DFT results

| Compound | Space group | Case | Functional | Remark | Result | measured |
|---|---|---|---|---|---|---|
| ZrMnPt2 | I4/mmm | (100) surface, 8.0 Å film | mBEEF | - | N(E) within ~0.2 eV of E_F 0.706 states/eV per atom; spin polarization near E_F -5.82 %; maximum atom-resolved spin moment 4.417 μ_B | - |
| (110)-oriented monoclinic Ag₅Ga₄Zn₂ surface | #12 | 9.0 Å film | DFT (PBEsol) | - | N(E) within ~0.2 eV of E_F 0.298 states/eV per atom | - |
| IrIn3 | Pnma | (110) surface, 11.1 Å film | r2SCAN+SOC | - | N(E) within ~0.2 eV of E_F 0.375 states/eV per atom | - |
| In₂Te | - | film, in (100) orientation,, about 9 Å thick, with Tl for the outermost In | HSEsol | - | N(E) within ~0.2 eV of E_F 0.332 states/eV per atom | - |
| (001)-oriented orthorhombic GePtYb surface | #62 | 7.4 Å film | TM | - | N(E) within ~0.2 eV of E_F 0.760 states/eV per atom | - |
| (100)-oriented tetragonal MoNb₇ surface | #139 | 11.5 Å film | DFT (r2SCAN) | - | N(E) within ~0.2 eV of E_F 1.097 states/eV per atom | - |
| trigonal AgCu₂Pd₃ | #164 | - | DFT (PBEsol) | - | N(E) within ~0.2 eV of E_F 0.486 states/eV per atom; VRH shear modulus G 63.84 GPa; E_Hill 170.9 GPa; stiffness matrix element C11 285.1 GPa; stiffness matrix element C12 124.5 GPa; stiffness matrix element C13 118.5 GPa | - |
| L12 FePd₃ | - | - | TM | - | N(E) within ~0.2 eV of E_F 0.765 states/eV per atom; spin polarization near E_F -51.84 %; maximum atom-resolved spin moment 3.320 μ_B | ordered moment 2.86 μB (for Fe, ordered alloy, neutron diffraction) |
| PtNi2Si3 | R3m | (11-20) surface, 7.4 Å film | r2SCAN+rVV10 | - | N(E) within ~0.2 eV of E_F 0.379 states/eV per atom | - |
| trigonal Cu₂LaSi₂Y | #164 | - | HSE12s+SOC | - | N(E) within ~0.2 eV of E_F 0.255 states/eV per atom | - |
| monoclinic Sn₂SrZn | #11 | - | WC | - | N(E) within ~0.2 eV of E_F 0.244 states/eV per atom; VRH shear modulus G 23.64 GPa; E_Hill 60.72 GPa; ν_VRH 0.284; isotropic aggregate V_P 3.607 km s⁻¹; v_t (polycrystal) 1.980 km s⁻¹ | - |
| (101)-oriented tetragonal La₃N₆V₂ surface | #139 | 3.8 Å film | DFT (PBEsol) | - | N(E) within ~0.2 eV of E_F 0.646 states/eV per atom | - |
| TaRh | - | (001) film, about 11 Å thick ({0001} on the underlying hexagonal axes), with Co for the outermost Rh | DFT (PBEsol) | - | N(E) within ~0.2 eV of E_F 1.071 states/eV per atom | - |
| (101̄0)-oriented hexagonal CaCu₆Y₂ surface | #191 | 12.5 Å film | DFT (PBEsol) | doubtful | N(E) within ~0.2 eV of E_F 0.647 states/eV per atom | - |
| Fe2Ni5 | R-3m | (11-20) surface, 4.9 Å film | DFT (r2SCAN) | - | N(E) within ~0.2 eV of E_F 0.944 states/eV per atom; spin polarization near E_F -65.26 %; maximum atom-resolved spin moment 3.285 μ_B | - |
| (100)-oriented orthorhombic GaInSrZn₂ surface | #44 | 8.7 Å film | hybrid DFT (HSE06) | - | N(E) within ~0.2 eV of E_F 0.345 states/eV per atom | - |
| Y3PdAg2 | P-3m1 | - | hybrid DFT (HSE06) | - | N(E) within ~0.2 eV of E_F 0.528 states/eV per atom | - |
| Ni2GaSi | P4/mmm | (110) surface, 7.9 Å film | DFT (r2SCAN) | - | N(E) within ~0.2 eV of E_F 0.482 states/eV per atom | - |
| (001)-oriented orthorhombic CaLa₂Zn surface | #71 | 12.3 Å film | mBEEF | - | N(E) within ~0.2 eV of E_F 1.320 states/eV per atom | - |
| KPtF6 | R-3 | - | DFT (r2SCAN) | - | N(E) within ~0.2 eV of E_F 1.251 states/eV per atom | - |
| cubic IrNiSi | #216 | - | BLYP | - | N(E) within ~0.2 eV of E_F 0.417 states/eV per atom; average band velocity magnitude at E_F 6.968 10⁵ m/s | - |
| (001)-oriented monoclinic C₂Nb₅ surface | #15 | 13.6 Å film | DFT (r2SCAN) | - | N(E) within ~0.2 eV of E_F 0.536 states/eV per atom | - |
| (110)-oriented tetragonal Fe₂Ni₂PdPt surface | #123 | 5.6 Å film | DFT (PBEsol) | - | N(E) within ~0.2 eV of E_F 1.177 states/eV per atom; maximum atom-resolved spin moment 3.090 μ_B | - |
| Ti5Ru3 | - | (110) film, about 9 Å thick, with Ni for the outermost Ru | HISS | - | N(E) within ~0.2 eV of E_F 0.493 states/eV per atom | - |